DFT results

According to HSE06, Sn on C's site next to a vacancy of C in C (Fd-3m) (charge 0, spin 1, about D3d symmetry, nucleus: C with 3 C at 1.51 Å and 1 Sn at 2.09 Å, with the most spin, mean of 6 alike) has a smallest-magnitude principal value of the ¹³C hyperfine tensor of 25.5 MHz, a ¹³C hyperfine principal value A$_2$ (intermediate in magnitude) of 25.5 MHz, a principal ¹³C hyperfine coupling constant of largest magnitude of 69.7 MHz and a core spin-polarisation contribution to the ¹³C Fermi contact term of -17.1 MHz.